DFT results

r2SCAN, intrinsic part, bands filled at 300 K predicts that HfTa5C3 (P31m) has a spin Hall conductivity (r2SCAN) of -795 ħ/e S/cm and an unconventional spin Hall conductivity (r²SCAN, spin polarisation along the spin flow) of 170 ħ/e S/cm.

AMSET without the carriers' screening of phonons (r2SCAN's bands fitted to HSE06's, with spin-orbit coupling) gives BiSbTe3 (R3m) (temperature: 600, bands: hse06, carriers: holes, doping: 19) a Fröhlich scattering fraction for holes in the impurity-free crystal at 600 K of 82 %, a 1/τ_POP (holes, pure crystal, 600 K) of 71.1 per ps, a σ (p = 10¹⁹ cm⁻³, 600 K, AMSET) of 284 S/cm and a p-type Seebeck coefficient S (10¹⁹ cm⁻³, 600 K, AMSET) of 95 uV/K.

DFT-r2SCAN predicts that LiNbO5Ti (I4/m) (non-spin-polarized) has a ρ of 3.87 g/cm3 and an atomisation energy per atom of 6.26 eV/atom.

DFT-r2SCAN predicts that CdGe2P4Zn(101) surface (I-4) has an E_surf of 0.8 J m-2.

DFT-r2SCAN gives chalcopyrite As2BeSi a LTC in the direction of easiest heat flow at 300 K from the phonon Boltzmann equation at the r2SCAN level of 124.89 W/m-K and an increase in κL from natural abundance to isotopically pure at 300 K in r2SCAN of 1.0 %.

DFT-r2SCAN predicts that B4Mg3O (R-3m) has a V/N of 9 Å^3/atom.

DFT-HSE06 gives KAsS2 (Cc) a calculated direct gap Eg^dir of 2.89 eV.

r2SCANh gives Ag2HgO12ThTi4 (Immm) (remark: without LO-TO splitting) a top zone-centre optical mode of 792 cm-1.

DFT-HSE06 gives CuGe2Na3Sn2 (Pmmn) a calculated direct gap Eg^dir of 0.43 eV, a ρ of 4.16 g/cm3 and a decomposition energy ΔEd (compound minus competing phases) of 16 meV per atom.

DFT-r2SCAN gives C2CdTi3 (R3m) a V/N of 13 Å^3/atom.

r2SCAN+rVV10 gives BaLiN (Pnma) a ρ of 4.81 g/cm3, a decomposition energy ΔEd (compound minus competing phases) of 22 meV per atom and an atomisation energy per atom of 3.44 eV/atom.

DFT-r2SCAN predicts that Mo6S8Sr (R-3) has a maximum local moment m_max of 0.16 μ_B, a saturation magnetic polarisation Js of 0.07 T, a magnitude of the spin polarisation P at the Fermi energy of 19 % and an energy gain of the FM state over the most stable alternative spin configuration of 5 meV per magnetic atom.

Meep, on r2SCAN gives Co3PtGa5 (R3m) (gap: HSE06) a best focus (BF) difference between two pitches on the photomask of 5.7 nm and a contrast for dense lines and spaces on the mask of 94.9 %.

DFT-r2SCAN predicts that SSc2Te (P6_3/mmc) has a V/N of 21 Å^3/atom.

DFT-r2SCAN predicts that B6LiNa5O12 (C2) has a magnetic moment of 0.0 μB/atom.

Experimentally, CaF2 (fluorite, Fm-3m) has a static permittivity of 6.8. DFT-r2SCAN gives orthorhombic CaF2 a static dielectric constant κ of 11.

DFT-r2SCAN gives HfO3Pb (R-3) a decomposition energy ΔEd (compound minus competing phases) of 56 meV per atom.

Boltzmann equation in the hybrid HSE06 gives pyrochlore Y2Ge2O7 (Fd-3m) a ratio of coherences' conductivity κC to total lattice thermal conductivity at 300 K (Boltzmann equation, HSE06) of 9.66 %, a ratio of maximum to minimum directional lattice thermal conductivity at 300 K from the Boltzmann transport equation with HSE06 of 1.00, a lattice thermal conductivity along the least conductive direction at 300 K (BTE, HSE06) of 6.33 W/m-K, an avg. phonon linewidth/frequency (300 K, BTE, HSE06) of 2.48 % and a directionally averaged HSE06 κL at 300 K of 6.3 W/m-K.

r2SCAN+rVV10, from the optical spectrum predicts that YScTe6 (Pmmn) has an intraband plasma energy ħω_p of 6.05 eV.

DFT-r2SCAN gives Se4Y5Zn (I4/m) a magnetic moment of 0.0 μB/atom.

Measurements on Na2O (Fm-3m) find a density of 2.395 g/cm³ and a cohesive energy of 881 kJ/mol (atomization energy of the solid, per formula unit). DFT-r2SCAN gives antifluorite Na2O a ρ of 2.48 g/cm3, a decomposition energy ΔEd (compound minus competing phases) of -383 meV per atom and an atomisation energy per atom of 3.02 eV/atom.

DFT-r2SCAN predicts that Bi2Cs2O12V2W (C2/c) has a V/N of 18 Å^3/atom.

DFT-HSE06 predicts that columbite CaNb2O6 has a calculated energy gap of 5.3 eV.

DFT-r2SCAN predicts that Ca2O4Pt (Pbam) has a ρ of 6.42 g/cm3, a decomposition energy ΔEd (compound minus competing phases) of -7 meV per atom and an atomisation energy per atom of 5.24 eV/atom.